## rhombohedral ScZnAlO4 [#160], -1.2% equibiaxial strain in (0001)
r2SCAN meta-GGA results
remark: doubtful
hole effective mass mh* harmonically averaged over directions: 1.833 mₑ